DFT results

compound & symmetry & method & remark & energy relative to the Imm2 order with 58% unlike pairs [meV/atom] \\
\hline
monoclinic TaNbN$_{2}$ & Cm, No. 8 & DFT (LDA) & doubtful: it includes the strain energy of another functional's geometry & -0.839 \\